formula; space group; case; method; remark; result
Ti2N; P42/mnm; Zr migration by the vacancy mechanism, on Ti's site, paired with a vacancy of Ti, rich limits set by the pure elements or spontaneous vacancies, ignoring other compounds; optB86b-vdW on r²SCAN geometries; "the same calculation in r2SCAN missed its lab check; diffusion in real samples may be far faster"; "activation energy for diffusion including vacancy formation in the titanium-rich limit 6.06 eV; activation energy for diffusion including vacancy formation in the nitrogen-rich limit 3.89 eV"
cobalt disilicide; #225; Bi diffusion via vacancies, on Si's site, paired with a vacancy of Si, rich limits set by the pure elements or spontaneous vacancies, ignoring other compounds; RPBE on r²SCAN geometries; "the same calculation in r2SCAN missed its lab check; diffusion in real samples may be far faster"; "activation energy for diffusion including vacancy formation in the cobalt-rich limit 1.77 eV; activation energy for diffusion including vacancy formation in the silicon-rich limit 2.39 eV"
Ru₂Al₃; #139; Cu diffusion via vacancies, on Al's site, paired with a vacancy of Al, rich limits set by the pure elements or spontaneous vacancies, ignoring other compounds; optB86b-vdW on r²SCAN geometries; "the same calculation in r2SCAN missed its lab check; an upper bound; diffusion in real samples may be far faster"; "activation energy for diffusion including vacancy formation in the ruthenium-rich limit 2.66 eV; activation energy for diffusion including vacancy formation in the aluminum-rich limit 3.77 eV"
Ti₂AlC; #194; Cr diffusion via vacancies, on Al's site, paired with a vacancy of Al; RPBE on r²SCAN geometries; "the same calculation in r2SCAN missed its lab check; diffusion in real samples may be far faster"; Q with thermal equilibrium vacancies (relative to bulk Al) 3.48 eV
zirconium monocarbide; #225; Re diffusion via vacancies, on Zr's site, paired with a vacancy of Zr, rich limits set by the pure elements or spontaneous vacancies, ignoring other compounds; optB86b-vdW on r²SCAN geometries; "the same calculation in r2SCAN missed its lab check; a lower path may be missing; diffusion in real samples may be far faster"; "activation energy for diffusion including vacancy formation in the zirconium-rich limit 11.64 eV; activation energy for diffusion including vacancy formation in the carbon-rich limit 10.45 eV"
molybdenum monocarbide; #187; Mg diffusion via vacancies, on Mo's site, paired with a vacancy of Mo, rich limits set by the pure elements or spontaneous vacancies, ignoring other compounds; DFT-r2SCAN; "this method missed its lab check; diffusion in real samples may be far faster"; "activation energy for diffusion including vacancy formation in the molybdenum-rich limit 8.39 eV; activation energy for diffusion including vacancy formation in the carbon-rich limit 7.96 eV"
RuAl; Pm-3m; Cr migration by the vacancy mechanism, on Al's site, paired with a vacancy of Al, rich limits set by the pure elements or spontaneous vacancies, ignoring other compounds; PBEsol on r²SCAN geometries; "the same calculation in r2SCAN missed its lab check; the vacancy wasn't relaxed in its final electronic state; diffusion in real samples may be far faster"; "activation energy for diffusion including vacancy formation in the ruthenium-rich limit 6.06 eV; activation energy for diffusion including vacancy formation in the aluminum-rich limit 7.31 eV"
tungsten carbide; #187; Cd diffusion via vacancies, on W's site, paired with a vacancy of W, rich limits set by the pure elements or spontaneous vacancies, ignoring other compounds; DFT-r2SCAN; "this method missed its lab check; diffusion in real samples may be far faster"; "activation energy for diffusion including vacancy formation in the tungsten-rich limit 9.80 eV; activation energy for diffusion including vacancy formation in the carbon-rich limit 9.34 eV"
hafnium; #194; Rh diffusion via vacancies, on Hf's site, paired with a vacancy of Hf; RPBE on r²SCAN geometries; the same calculation in r2SCAN missed its lab check on differences between solutes; "activation energy for diffusion including vacancy formation, thermal equilibrium vacancies 2.81 eV; diffusion activation energy at constant vacancy concentration 0.56 eV"
TaN; P-62m; Li migration by the vacancy mechanism, on Ta's site, paired with a vacancy of Ta, rich limits set by the pure elements or spontaneous vacancies, ignoring other compounds; RPBE on r²SCAN geometries; "the same calculation in r2SCAN missed its lab check; may not be converged with the cell's size; a structure wasn't relaxed in its final electronic state; diffusion in real samples may be far faster"; "activation energy for diffusion including vacancy formation in the tantalum-rich limit 6.47 eV; activation energy for diffusion including vacancy formation in the nitrogen-rich limit 4.51 eV"
nickel disilicide; #225; Co diffusion via vacancies, starting from Co on Si's site and a vacancy of Si, whose lowest pair has Co moved to Ni's site, rich limits set by the pure elements or spontaneous vacancies, ignoring other compounds; PBEsol on r²SCAN geometries; "the same calculation in r2SCAN missed its lab check; an upper bound; diffusion in real samples may be far faster"; "activation energy for diffusion including vacancy formation in the nickel-rich limit 1.71 eV; activation energy for diffusion including vacancy formation in the silicon-rich limit 2.39 eV"
V2N; P-31m; Mg migration by the vacancy mechanism, on V's site, paired with a vacancy of V, rich limits set by the pure elements or spontaneous vacancies, ignoring other compounds; PBEsol on r²SCAN geometries; "the same calculation in r2SCAN missed its lab check; diffusion in real samples may be far faster"; "activation energy for diffusion including vacancy formation in the vanadium-rich limit 5.58 eV; activation energy for diffusion including vacancy formation in the nitrogen-rich limit 3.89 eV"